Calculated properties

| Formula | Symmetry | Method | Average volume per atom [Å3/atom] |
|---|---|---|---|
| Cr3SBr7 | P3m1 | r2SCAN+rVV10 | 24.7 |
| KCuFe2O4 | P21 | r²SCAN | 15.5 |
| CsKSnI6 | R3 | r2SCAN+rVV10 | 42.7 |
| CsPbO(CO3) | Cm | r2SCAN+rVV10 | 18.1 |